Simulation summary

| Compound | System | Method | Remark | Arrhenius activation energy of the reaction from the adsorbed state (250 °C) [eV] | Log10 of the rate constant of the reaction from the adsorbed state in s⁻¹ (250 °C) | Log10 of the reaction probability per collision (250 °C) |
|---|---|---|---|---|---|---|
| a-SiO₂ with an OH site density of 4.1 sites/nm² | reaction Ru(cymene)(chd) → Ru(cymene)* + chd (with further changes of bonds; Ru(cymene)(chd) = (1,3-cyclohexadiene)(p-cymene)ruthenium), lateral cell area 1.45 nm², under 10 Pa of gas | transition-state theory on ωB97M-V//r2SCAN+rVV10 | r2SCAN+rVV10 missed its lab check on sticking probabilities; a lower path may exist; one patch of a glass that a learned potential made; other bonds change too; the products lie above the transition state; the saddle may be that of another motion; the slab has a lower form; with estimated vibrations | 2.01 | -7.4 | -14.1 |